hybrid DFT (HSE06) predicts that TiNF in Pbcm has a calculated min. direct gap of 2.46 eV.
hybrid DFT (HSE06) predicts that NaRhF4 in Cmmm has a calculated min. direct gap of 3.51 eV.
hybrid DFT (HSE06) gives LiCa2ScSe4 in Cmmm a calculated min. direct gap of 2.42 eV.
hybrid DFT (HSE06) predicts that Cu3AuI4 in P-43m has a calculated min. direct gap of 2.01 eV.
hybrid DFT (HSE06) gives K5LiO2S in P4/mmm a calculated min. direct gap of 2.53 eV.
DFT (r2SCAN) predicts that Sr3O(O2)2 in Cm has a calculated min. direct gap of 3.81 eV.
hybrid DFT (HSE06) predicts that hexagonal LiZnSb in P63mc has a calculated min. direct gap of 1.07 eV and a calculated SOC-corrected band gap of 0.80 eV.
DFT (r2SCAN) predicts that K4ZnBeO4 in I222 has a calculated min. direct gap of 3.49 eV.